With PBE0-D3(BJ), we obtain for gaseous Ru(PF3)4 a minimum Ru-P distance from the central atom to a ligand of 2.179 Å, a longest Ru–P distance from central atom to ligand of 2.231 Å, an intrinsic atomic orbital partial charge on the central ruthenium of -0.40 e and a Bader charge of the central Ru atom of -0.05 e.